When Bi at the Sr position in orthorhombic Sr2CuO3 [Immm, no. 71] (1 in 10) is calculated with TM (remark: doubtful: it includes the strain energy of another functional's geometry), the energy of substitution is 3.8 eV.
We ran DFT-r2SCAN on Br at the Te position (3-fold site) in rhombohedral Mo3Te4 [R-3, no. 148] (1 in 16) and found that its energy of substitution is -0.8 eV.
We ran DFT-HSE06 on Fe at the Ir position in cubic La2IrPd [Fm-3m, no. 225] (1 in 8) (remark: doubtful: the run may have ended in a false, metastable or unconverged electronic or spin state) and found that its energy of substitution is 2.5 eV.
When La at the Ca position in tetragonal Sr2CaCu2 [P4/mbm, no. 127] (1 in 6) is calculated with N12, the energy of substitution is 0.3 eV.